Simulation summary

r2SCAN+U gives MnIn₂GeO₆ (R3) a separation of the two highest valence bands in the VBM spin channel of 0.06 eV.

r2SCAN+U gives MgNiGe2O6 (C2/c) a separation of the two highest valence bands in the VBM spin channel of 0.00 eV.

r2SCAN+U gives Na₂CrMoO₄ (P2/m) a separation of the two highest valence bands in the VBM spin channel of 0.11 eV.

r2SCAN+U predicts that MnSc₂TiO₆ (R3) has a separation of the two highest valence bands in the VBM spin channel of 0.00 eV.

r2SCAN+U gives Na₂ZnCoF₆ (P2₁/c) a separation of the two highest valence bands in the VBM spin channel of 0.00 eV.

r2SCAN+U+rVV10 gives RbTlWCl₆ (P-31c) a separation of the two highest valence bands in the VBM spin channel of 0.06 eV.

r2SCAN+U predicts that Mn2ScO4 (Imma) has a separation of the two highest valence bands in the VBM spin channel of 0.25 eV.

r²SCAN gives CaRu(BO3)2 (R-3) a separation of the two highest valence bands in the VBM spin channel of 0.58 eV.